- GeSiO4 in P2/c: DFT (r2SCAN) net magnetization 0.00 μB/atom
- CuFeNbO$_{6}$ in #16: r²SCAN+U net magnetization 0.00 μB/atom
- W$_{2}$AlB$_{2}$ in #65: DFT (PBEsol) net magnetization 0.00 μB/atom
- Sr3Sm4O9 in R3: r²SCANh (remark: 4f moments left out) net magnetization 0.00 μB/atom
- Pd$_{4}$P in #6: DFT (r2SCAN) net magnetization 0.00 μB/atom
- TiPt3Sb5 in P21/c: r²SCAN+rVV10 (remark: the magnetic order is undecided) net magnetization 0.00 μB/atom
- ZrCo$_{2}$Zn in #225: DFT (r2SCAN) net magnetization 0.00 μB/atom
- MoMn$_{3}$Al$_{2}$C$_{2}$ in #156: DFT (r2SCAN) (remark: the magnetic order is undecided) net magnetization 0.00 μB/atom
- Ti3CrC in C2: DFT (r2SCAN) net magnetization 0.00 μB/atom
- FeSi$_{3}$ in #64: DFT (r2SCAN) (remark: the magnetic order is undecided) net magnetization 0.00 μB/atom
- Na4SnO4 in P-421c: DFT (r2SCAN) net magnetization 0.00 μB/atom
- TcNiSi2 in Ibam: DFT (r2SCAN) net magnetization 0.00 μB/atom
- ZnNi$_{2}$ZrO$_{5}$ in #7: r²SCAN+U net magnetization 0.00 μB/atom
- Cu3MnCr4O12 in Im-3: DFT (r2SCAN) net magnetization 0.00 μB/atom
- OsNbO4 in P-421m: DFT (r2SCAN) net magnetization 0.00 μB/atom
- ordered Sc$_{0.6}$In$_{0.4}$N in #139: DFT (r2SCAN) net magnetization 0.00 μB/atom